Computed values

Q: What does HSE give for Br substituting for O in RuO2 (space group Pa-3) (1 in 16)?
A: The energy of substitution is 4.50 eV.

Q: What does GGA-PBEsol give for a Cd_Mg center (10-fold site) in Mg5YPt (space group #63) (1 in 30)?
A: The energy of substitution is -0.29 eV.

Task: estimate the DFT-LDA result for a Br_S center in ordered PtS0.5Se0.5Te (space group #164) (1 in 6) (remark: doubtful: it includes the strain energy of another functional's geometry).
Answer: energy of substitution 0.44 eV

Task: estimate the HSE result for a Mg_Ca center in CaTi2O4 (space group #63) (1 in 6).
Answer: energy of substitution 1.38 eV

Q: What does SevenNet-0 (machine-learned potential) give for a P_S center (site 2 of 4) in ordered Mg0.4Cd0.6S0.8Se0.2 (space group #44) (1 in 20)?
A: The energy of substitution is 1.64 eV.

Task: estimate the r²SCAN result for a C_P center (site 1 of 2) in In2Al2NP3 (space group #25) (1 in 12).
Answer: energy of substitution 2.54 eV

Task: estimate the HSE result for a P_Se center (site 4 of 4) in ordered Sn0.25Ge0.75Se2 (space group #5) (1 in 24).
Answer: energy of substitution 1.69 eV

Q: What does mBEEF give for a Sc_Ba center (12-fold site) in Ba3SrNb2O9 (space group #164) (1 in 9) (remark: doubtful: it includes the strain energy of another functional's geometry)?
A: The energy of substitution is 2.89 eV.

Task: estimate the GGA-PBEsol result for a Co_Ni center in Ti3Ni2Si4 (space group #12) (1 in 8).
Answer: energy of substitution 0.14 eV

Q: What does r²SCAN give for As substituting for Ge in PdGeS (space group Pca21) (1 in 8)?
A: The energy of substitution is 0.31 eV.

Task: estimate the PET-OMat-S+D3(BJ) (machine-learned potential) result for Pb substituting for Al in Cu2Al2S3Se (space group C2) (1 in 8).
Answer: energy of substitution 2.56 eV

Task: estimate the GGA-PBEsol result for Sn substituting for Ge (site 1 of 2) in Ba4Ge2O (space group P21/m) (1 in 8).
Answer: energy of substitution -0.26 eV

Task: estimate the r²SCAN result for a Te_Si center in hexagonal diamond silicon (space group #194) (1 in 72) (remark: doubtful).
Answer: energy of substitution 2.01 eV

Task: estimate the GGA-PBEsol result for a Sc_Nb center in NbPt6In (space group #123) (1 in 4).
Answer: energy of substitution -1.70 eV

Task: estimate the r²SCAN result for Zr substituting for V in B2 VRu (space group Pm-3m) (1 in 16).
Answer: energy of substitution -0.16 eV

Q: What does GGA-PBEsol give for a Zn_Fe center (site 2 of 4) in Y3TiFe8 (space group #8) (1 in 24) (remark: doubtful)?
A: The energy of substitution is -0.03 eV.

Q: What does HSE give for a Zr_Mo center (site 2 of 2) in β′-molybdenum trioxide (space group #14) (1 in 8) (remark: doubtful: the cell isn't fully relaxed)?
A: The energy of substitution is -0.40 eV.

Task: estimate the rMS-RPBEl result for a Co_Mo center (12-fold site) in Mo3B2 (space group #127) (1 in 18) (remark: doubtful: it includes the strain energy of another functional's geometry).
Answer: energy of substitution -0.09 eV

Task: estimate the GGA-PBEsol result for an O_N center (site 2 of 6) in In2AlN3 (space group #156) (1 in 18).
Answer: energy of substitution -2.20 eV

Q: What does GGA-PBEsol give for a Bi_S center (site 2 of 3) in La3CuGeS7 (space group #173) (1 in 14)?
A: The energy of substitution is 4.07 eV.

Task: estimate the r²SCAN result for a La_Ta center in Ta2GaC MAX phase (space group #194) (1 in 16) (remark: doubtful).
Answer: energy of substitution 2.50 eV

Q: What does r²SCAN give for Hg substituting for Ga (site 2 of 3) in Ga3Al5As7Sb (space group Cm) (1 in 6)?
A: The energy of substitution is 1.80 eV.

Task: estimate the r²SCAN+rVV10 result for a Bi_Te center in Pb6S5Te (space group #10) (1 in 4) (remark: doubtful).
Answer: energy of substitution 1.72 eV

Q: What does GGA-PBEsol give for I substituting for Se (next to 4 Hg) in Hg2ZnSe3 (space group P3m1) (1 in 12) (remark: doubtful)?
A: The energy of substitution is 0.26 eV.

Q: What does PET-MAD-S 1.6 (machine-learned potential) give for an Ir_Rh center (8-fold site) in Rh3NiZn4 (space group #123) (1 in 12)?
A: The energy of substitution is 0.55 eV.

Task: estimate the r²SCAN result for a S_O center in CaScAsO (space group #51) (1 in 8).
Answer: energy of substitution 3.56 eV

Task: estimate the r²SCAN result for a Fe_Ru center in fcc ruthenium monohydride (1 in 16).
Answer: energy of substitution -0.10 eV

Task: estimate the r²SCAN+SOC result for Tl substituting for Al in AuAl (space group P-31m) (1 in 18) (remark: doubtful: it includes the strain energy of another functional's geometry).
Answer: energy of substitution 1.70 eV

Task: estimate the GGA-PBEsol result for a K_Sr center (10-fold site) in Sr3AlO4F (space group #140) (1 in 12).
Answer: energy of substitution 3.84 eV

Q: What does PET-OMAD-S (machine-learned potential) give for a Ca_Ba center in Ba2Au3SnSb4 (space group #21) (1 in 6)?
A: The energy of substitution is 0.78 eV.

Task: estimate the r²SCAN+SOC result for a Ga_Be center in BeHgS2 (space group #115) (1 in 8) (remark: doubtful: it includes the strain energy of another functional's geometry).
Answer: energy of substitution 1.76 eV

Task: estimate the GGA-PBEsol result for a Na_Sr center (9-fold site) in Sr5Ag2In (space group #69) (1 in 20).
Answer: energy of substitution 0.46 eV